{"formula": "Cd₄SnS₅", "sg": "I4/mmm, No. 139", "xc": "MACE-MPA-0 (machine-learned potential)", "ΔH_f [eV/atom]": -0.48}
{"formula": "Sc₄CS₃", "sg": "Cmmm, No. 65", "xc": "DFT-r2SCAN", "ΔH_f [eV/atom]": -1.91}